Computed values

[DFT (PBE)] AgFeGa4Se8 (space group #1): density of states within about 0.4 eV of the Fermi level = 0.356 states/eV per atom, spin polarisation near the Fermi level = -4.46 %, largest spin moment on one atom = 3.216 μB